When monoclinic ordered MoS₀.₅SeTe₀.₅ (Pm, No. 6) (+2% biaxial (001) strain at constant perpendicular cell length) is calculated with HISS, the calculated Eg (direct) is 1.735 eV. When ZnIr2Sn2 (P-3m1) is calculated with DFT (r2SCAN), the ρ is 12.62 g/cc, the mean nearest-neighbor separation is 2.682 Å, the lattice constant a is 4.360 Å, the c-axis lattice parameter is 5.492 Å and the mean distance d_avg of the 6 nearest atoms from the Zn site is 2.679 Å. When orthorhombic ordered In₀.₈Ga₀.₂N (Imm2, No. 44) is calculated with DFT (PBEsol), the bulk modulus B is 143 GPa. When SrRu2SiAs (I4mm) is calculated with DFT (r2SCAN), the average volume per atom is 18.7 Å3/atom.